{"compound": "TaRhCo4", "space_group": "F-43m", "system": "Sc_{Ta}, 1 in every 4 substituted", "method": "r2SCAN", "lattice parameter a [Å]": 6.678, "mean dopant–neighbour distance over the 16 closest atoms [Å]": 2.829, "change in average atomic volume [%]": 0.865}
{"compound": "Ga3AlSeTe5", "space_group": "Cm", "system": "Bi_{Te} (site 2 of 5), 1 in every 15 substituted", "method": "r2SCAN", "lattice parameter a [Å]": 13.92, "b [Å]": 4.145, "unit cell dimension c [Å]": 12.19, "mean dopant–neighbour distance over the 3 closest atoms [Å]": 2.711, "change in average atomic volume [%]": 0.098}
{"compound": "Mg4RhGa", "space_group": "I4/mcm", "system": "Pb_{Ga}, 1 in every 4 substituted", "method": "r2SCAN", "lattice parameter a [Å]": 6.577, "unit cell dimension c [Å]": 10.95, "mean dopant–neighbour distance over the 10 closest atoms [Å]": 2.927, "change in average atomic volume [%]": 3.247}
{"compound": "Pd5AuAl6", "space_group": "P2/m", "method": "r2SCAN", "lattice parameter a [Å]": 4.363, "b [Å]": 6.081, "unit cell dimension c [Å]": 6.884, "mass density [g/cm^3]": 8.511, "avg. NN distance r_NN [Å]": 2.618, "angle between the a and c axes of the conventional cell [°]": 107.9}
{"compound": "Ba5Bi2P", "space_group": "P-1", "system": "Se_{P}, 1 in every 4 substituted", "method": "r2SCAN", "lattice parameter a [Å]": 8.091, "b [Å]": 9.347, "unit cell dimension c [Å]": 10.31, "mean dopant–neighbour distance over the 6 closest atoms [Å]": 3.301, "change in average atomic volume [%]": -0.067}
{"compound": "W2Co", "space_group": "I4/mcm", "method": "r2SCAN", "lattice parameter a [Å]": 5.944, "unit cell dimension c [Å]": 4.745, "mass density [g/cm^3]": 16.90, "avg. NN distance r_NN [Å]": 2.477, "shortest interatomic distance [Å]": 2.373}
{"compound": "Au8Cu4Bi", "space_group": "C2/m", "system": "Ni_{Au} (14-fold site), 1 in every 16 substituted", "method": "r2SCAN", "lattice parameter a [Å]": 10.47, "b [Å]": 9.070, "unit cell dimension c [Å]": 5.264, "mean dopant–neighbour distance over the 14 closest atoms [Å]": 2.923, "change in average atomic volume [%]": -1.056}
{"compound": "InGa3As3Sb", "space_group": "R3m", "system": "Si substituting for Ga (site 1 of 3), 1 in 12", "method": "r2SCAN", "lattice parameter a [Å]": 4.175, "unit cell dimension c [Å]": 41.01, "mean dopant–neighbour distance over the 4 closest atoms [Å]": 2.506, "change in average atomic volume [%]": 0.381}
{"compound": "TiCoSi", "space_group": "P31m", "system": "Rh_{Ti}, 1 in every 9 substituted", "method": "r2SCAN", "lattice parameter a [Å]": 5.979, "unit cell dimension c [Å]": 3.678, "mean dopant–neighbour distance over the 15 closest atoms [Å]": 2.776, "change in average atomic volume [%]": -0.866}
{"compound": "In2Al5P2As5", "space_group": "Cm", "method": "r2SCAN", "lattice parameter a [Å]": 17.64, "b [Å]": 4.051, "unit cell dimension c [Å]": 9.948}
{"compound": "Rb2NiS2", "space_group": "Immm", "system": "As substituting for S, 25% As", "method": "HSE06", "lattice parameter a [Å]": 3.522, "b [Å]": 7.461, "unit cell dimension c [Å]": 9.983, "mean dopant–neighbour distance over the 2 closest atoms [Å]": 2.295, "change in average atomic volume [%]": 4.592}
{"compound": "Zr5Ag", "space_group": "P4/mmm", "method": "r2SCAN", "lattice parameter a [Å]": 3.206, "unit cell dimension c [Å]": 12.99, "mass density [g/cm^3]": 7.018, "avg. NN distance r_NN [Å]": 3.102, "shortest interatomic distance [Å]": 3.029}
{"compound": "Cd2Hg2S3Se", "space_group": "Pm", "method": "r2SCAN", "lattice parameter a [Å]": 5.965, "b [Å]": 4.219, "unit cell dimension c [Å]": 8.431}
{"compound": "WCo5", "space_group": "P-62m", "system": "Ta substituting for W, 1 in 6", "method": "PBEsol", "lattice parameter a [Å]": 4.362, "unit cell dimension c [Å]": 3.991, "mean dopant–neighbour distance over the 12 closest atoms [Å]": 2.539, "change in average atomic volume [%]": 0.468}
{"compound": "Mg3Pb4S7", "space_group": "R-3m", "method": "r2SCAN", "lattice parameter a [Å]": 3.960, "unit cell dimension c [Å]": 70.06}
{"compound": "SrPdIn", "space_group": "P-6m2", "method": "r2SCAN", "lattice parameter a [Å]": 4.638, "unit cell dimension c [Å]": 4.421}